{"compound": "a-InGaZnO4 (cooling rate 3 K/ps)", "system": "O atom (bonded to 1 In, 1 Ga and 2 Zn at 1.98 to 2.23 Å), quenched structure 1, no defects", "method": "HSE06 on r²SCAN geometries", "remark": "such values missed their lab check; a learned potential made the glass", "¹⁷O NMR quadrupolar coupling parameter C_Q [MHz]": -2.33}